First-principles data

According to PBEsol, Zr substituting for Sc in ScCuGa2 [P4/mmm] (1 in 8) has a density of states within about 0.4 eV of the Fermi level of 0.472 states/eV per atom.